First-principles data

Calculations on the gas-phase dissociative ionization e⁻ + WFCl5 → WFCl4⁺ + Cl + 2 e⁻ with CCSD(T)//ωB97X-D3(BJ) (remark: not checked against measurements; some of this molecule's thresholds have a large triples correction) yield a thermochemical threshold energy at 0 K of 10.83 eV.

With ωB97M-V//ωB97X-D3(BJ), we obtain for dissociative electron attachment to gas-phase Cr(CO)₄(OH₂) producing Cr(CO)₃(OH₂)⁻ and CO (remark: not checked against measurements; the double hybrid and the other functionals disagree; a ground state's spin is unsure) a thermochemical threshold energy at 0 K of 0.82 eV.

With B2GP-PLYP-D3(BJ)//ωB97X-D3(BJ), we obtain for the gas-phase dissociative ionization e⁻ + FeCpMe(CO)2 → FeCp(CO)2⁺ + CH3 + 2 e⁻ (remark: not checked against measurements) a thermochemical threshold energy at 0 K of 9.60 eV.

Calculations on the gas-phase dissociative electron attachment e⁻ + PH(NEtMe)2 → PH(NEtMe)⁻ + NEtMe with r2SCAN-D4//ωB97X-D3(BJ) (remark: not checked against measurements) yield a thermochemical threshold energy at 0 K of 1.85 eV.